DFT results

Mg3Zn5S5Te3 in P3m1, #156 by r2SCAN => orientationally averaged effective hole mass (harmonic average) 0.394 m0
TiCrSi4C6 in Pmm2, #25 by PBEsol => lowest zone-center optical phonon frequency (negative if imaginary) 112.8 1/cm
SiTe2 in Ibam, #72, -1.5% biaxial strain in the (001) plane by rVV10 => energy relative to the unstrained structure 1.644 meV atom⁻¹, average in-plane stress (tensile positive) -0.551 GPa
cubic double perovskite Sr2AlNbO6 by HSE06 => computed minimum vertical band gap 4.610 eV